[PET-OMAD-S+D3(BJ) (machine-learned potential)] Hg3S2Te [P3m1], (11-20) surface, 8.5 Å film: surface energy γ = 0.35 J/m^2
[r²SCAN] PbSn4Se5 [I4/mmm], (100) surface, 6.3 Å film: surface energy γ = 0.50 J/m^2
[GGA-PBEsol] FeCoNi, slab model of the (100) surface, ~12 Å thick ({0001} of the parent hexagonal lattice), outermost Co replaced by Pt: E_vac − E_F = 5.23 eV
[RPBE] CsYCdTe2Se [Cmcm] (remark: doubtful: it includes the strain energy of another functional's geometry): enthalpy of formation = -1.18 eV per atom
[GGA-PBE] GeSc4Te7 [P-3m1, #164], neutral Te vacancy (site 3 of 4), relative to the pure elements, supercell of 36 atoms (remark: doubtful): E_form = 3.05 eV
[GGA-PBEsol] K2NiF4-type Sr2VO4, (001) facet, t_film = 12.6 Å: E_vac − E_F = 1.84 eV
[HSE06@PBE] Li3Al2GaO6 [C2/m, #12], (010) facet, t_film = 4.3 Å: valence band maximum below the vacuum level = 6.72 eV
[optB88-vdW] Zr3CN2 [Immm], (010) surface, 4.6 Å film: computed electronic band gap = 0.00 eV